gas-phase dissociative ionization e⁻ + WO2(OtBu)2 → WO2(OtBu)⁺ + OtBu + 2 e⁻ by ωB97M-V//ωB97X-D3(BJ) (remark: not checked against measurements) => thermochemical threshold E_th(0 K) 13.35 eV
stibnite Sb2S3 (Pnma), Be on Sb's site, on the 4c site with 6 S neighbours at a mean 2.84 Å by DD-RSH-CAM (remark: this method missed its lab check) => maximum stable charge state, q_max 1 e, lowest stable charge state -1 e
third transition state for cleavage of the Si-N bond of SiF3-NHCH3, a cluster model of SiCN, by HF in the presence of H3O⁺ in aqueous solution, 3 further explicit waters, etchant at 1 mol/L, its parts already together, associative path; at this point: Si-N breaks and H transfer by B3LYP-D4/C-PCM => r(Si–N_leaving) 2.735 Å, magnitude of the imaginary frequency ν‡ 172 1/cm
clean Cu2O(111), Cl atom (in Cl4Si2; bonded to Si; one of 3 alike) of reacted Si2Cl6 (split into Cl4Si2 (on Cu and O) and 2 × Cl (on Cu)), surface coverage 0.81 nm⁻² by HSE06 ΔSCF on r2SCAN+rVV10 geometries (remark: not checked against measurements; another termination may be more stable; the surface is metastable, as it has a lower form; other products may be lower) => Cl 2p3/2 binding energy shift relative to Cl bonded to Si in gas-phase Si2Cl6 -1.65 eV